Simulation summary

alpha-quartz SiO₂ (P3₂21, No. 154), Bᵢ, charge +2, spin 1/2, about C1 symmetry, nucleus: O with 1 B at 1.54 Å and 2 Si at 1.71 to 1.76 Å, 1.54 Å from the atom with the most spin by r2SCAN on HSE06 geometries (remark: this charge is never the stable one; in a test radical the isotropic part was over 25% off the all-electron value) -> ¹⁷O Fermi contact term -38.2 MHz, ¹⁷O dipolar hyperfine coupling T (A∥ = a_iso + 2T) -6.24 MHz